Computed values

Formula & Space group & Theory & PDOS(EF) of lanthanum 5d orbitals per eV per atom of La & PDOS(EF) of lanthanum 4f orbitals per eV per atom of La & PDOS(EF) of tungsten 5d orbitals per eV per atom of W & PDOS(EF) of oxygen 2p orbitals per eV per atom of O \\
\hline
cubic W4LaO12 & Im-3m & r2SCAN+U & 0.035 & 0.056 & 0.67 & 0.055 \\